Q: What does r2SCAN meta-GGA give for CrMgB4 (Pbam)?
A: The heat of formation is -0.30 eV per atom.